Computed values

| Formula | System | Functional | Remark | Infrared intensity (per cell, summed over both in-plane directions) [km/mol] |
|---|---|---|---|---|
| α-cristobalite SiO2(101) with 4.9 single silanols per nm² | band of the bend of OH bonded to Si (mixed with the Si-O stretch of OH bonded to Si; motion of the slab's own bonds; 5 modes per cell) at the reacting site after the step O-HfCl3* + Me2NNH2 → O-HfCl2(NHNMe2)* + HCl (earlier: HfCl4 binds at O-H and loses Cl as HCl), 1.6 nm² cell | PBEsol | not checked against measurements; the product may have lower forms; rough, from few k-points | 540 |